First-principles data

PBEsol+U predicts that Cd2 S3 Te3 Zn4 (space group P3m1, #156) has a calculated occupied-unoccupied gap of 0.031 eV.
v2-sregTM predicts that a Nb_W center in Ga1 O5 Sr1 W1 (space group C2/c, #15) (substitution level 1/4) has a N(E) within ~0.4 eV of E_F of 0.298 states/eV per atom.
HISS predicts that the (001) face of pyrite-type GeN2 (slab thickness = 7.0 Å) has an IP of 5.82 eV.
r2SCAN+D3(BJ) predicts that Hf3 S5 Te1 (space group P31m, #157) has a m_h* (harmonic average over directions) of 0.459 m0.
DFT-HSE06 gives Cu7 Ni2 (space group P-31m, #162) a calculated energy band gap of 0.00 eV.
r2SCAN+SOC predicts that the (11-20) face of Ba1 Cu1 Si1 (space group P-6m2, #187) (slab thickness = 8.2 Å) has a N(E) within ~0.2 eV of E_F of 0.730 states/eV per atom.
DFT (LDA) predicts that a Ti_Nb center (next to 2 Nb, 4 Ni and 6 Rh) in Nb1 Ni1 Rh1 (space group Amm2, #38) (doped with 25% titanium) has a N(E) within ~0.4 eV of E_F of 0.689 states/eV per atom.
DFT-PBEsol gives an Ir_Co center (next to 10 Co and 2 Hf) in Co8 Hf1 (space group I4/mmm, #139) (substitution level 1/24) a N(E) within ~0.4 eV of E_F of 1.089 states/eV per atom, a spin polarisation of the electronic states near the Fermi level of -55.20 %, a net magnetic moment of the simulation cell (spin only) of 32.08 Bohr magnetons and a largest single-site spin moment (m_max) of 1.534 Bohr magnetons.
EAM (force field) predicts that Al1 Co1 Ti1 (space group I4mm, #107) (remark: doubtful: it relaxed to a cell whose proportions differ from the given one's by over 8%) has a lowest zone-centre optic mode frequency (negative when imaginary) of 176.2 cm⁻¹.
DFT-PBEsol gives GaSiTe4 (space group I-4) a N(E) within ~0.4 eV of E_F of 0.529 states/eV per atom.
DFT-PBEsol predicts that the (11-20) surface of RbLiTeCl6 (space group P312) (6.6 Å film) has a calculated energy band gap of 1.47 eV.
DFT-PBEsol predicts that a slab cut parallel to the (001) plane of Ag4 Au1 (thickness ≈ 10 Å, indexed as {100} in the underlying cubic cell, Pd substituted for the outermost Ag) has a work function Φ of 5.22 eV.
DFT-r2SCAN predicts that C substituting for N in BZrN2Cl (space group I-4m2) (1 in 10) has an a of 3.966 Å, a c-axis length of 8.888 Å, a d_avg (doped site to nearest atom) of 1.453 Å and a relative change in volume per atom of 1.448 %.
DFT-r2SCAN predicts that Au2 In1 Sb1 (space group Pmma, #51) has an a of 5.622 Å, a unit cell dimension b of 4.293 Å, a c-axis length of 7.626 Å, a D_calc of 11.38 g/cc, a mean distance to the closest neighbouring atom of 2.841 Å and an avg. distance from Sb to its 6 NNs of 2.877 Å.
DFT (LDA) gives a (10-10) film of Sc2Co3Al (about 9 Å thick (on the ordered crystal's own axes), with Fe for the outermost Co) a N(E) within ~0.2 eV of E_F of 1.032 states/eV per atom, a spin polarisation of the electronic states near the Fermi level of -14.20 % and a largest single-site spin moment (m_max) of 2.376 Bohr magnetons.
r2SCAN+SOC gives the (11-20) surface of Pt2SnBi (space group P-6m2) (10.6 Å film) a surface energy σ of 0.82 J/m².
PBEsol+U gives the (110) surface of K2NiF6 (space group Fm-3m) (11.4 Å film) a surface energy σ of 0.25 J/m².
DFT-r2SCAN gives a Ge_C center in Al2 C1 Mn2 Y1 (space group P4/mmm, #123) (substitution level 1/4) an a of 4.187 Å, a c-axis length of 5.533 Å, a mean dopant–neighbour distance over the 4 closest atoms of 2.358 Å and a relative change in volume per atom of 12.99 %.
DFT-PBEsol gives Ga3 N1 P2 (space group Imm2, #44) a volume of 16.8 A^3/atom.
DFT-PBEsol gives Co1 Fe3 Ni1 Pt1 (space group Amm2, #38) a net magnetic moment μ of 1.70 μB per atom.
DFT-r2SCAN gives the (001) face of Te (tellurium) (space group Pm-3m, #221) (slab thickness = 9.7 Å) a mean distance to the closest neighbouring atom of 3.033 Å, a slab thickness d between the centres of the outermost atoms of 6.067 Å and a separation of the closest pair of atoms of 3.033 Å.
SOGGA predicts that Ca6S5 (space group C2/m) (remark: doubtful: the gap is so narrow that the bands may be crossed or inverted) has a calculated energy band gap of 0.07 eV.
DFT-PBEsol gives Ge4 Ni2 Zr3 (space group C2/m, #12) a lowest zone-centre optic mode frequency (negative when imaginary) of 64.35 cm⁻¹.
DFT-PBEsol gives the (110) surface of AgIn2Sn2 (space group I4mm) (11.5 Å film) a N(E) within ~0.2 eV of E_F of 0.449 states/eV per atom.
TASK predicts that the (110) face of Cl1 Na1 O2 (space group C2/c, #15) (slab thickness = 12.9 Å) has an electron affinity (EA) of 1.09 eV.
DFT-HSE06 predicts that Sc4MgCdS8 (space group F-43m) has a calculated energy band gap of 2.25 eV.
DFT-HSE06 predicts that the (100) face of Ag1 K2 Se4 V1 (space group Fddd, #70) (slab thickness = 5.9 Å) has an electron affinity (EA) of 3.21 eV.
vdW-DF-C09 predicts that the (100) face of Hg1 Te2 Zn1 (space group Pna21, #33) (slab thickness = 7.7 Å) has an IP of 5.23 eV.
HSE06+D3 gives B1 S1 Te1 (space group P-1, #2) an a of 4.659 Å, a unit cell dimension b of 6.383 Å, a c-axis length of 6.593 Å, a D_calc of 3.392 g/cc, a mean distance to the closest neighbouring atom of 1.921 Å and a ⟨d_NN⟩ for Te of 2.134 Å.
BLYP predicts that MgZnAl (space group P-62m) has a N(E) within ~0.4 eV of E_F of 0.345 states/eV per atom.
TM gives Pb substituting for Li (8-fold site) in Li9NS3 (space group Pm-3m) (1 in 36) (remark: doubtful: the moment doesn't fit the electron count, so bands are partly filled on this k-mesh) a net magnetic moment of the simulation cell (spin only) of 0.852 Bohr magnetons and a largest single-site spin moment (m_max) of 0.153 Bohr magnetons.
DFT-r2SCAN predicts that the (100) face of orthorhombic Ag3Sn (slab thickness = 7.2 Å) (remark: doubtful) has a N(E) within ~0.2 eV of E_F of 0.288 states/eV per atom.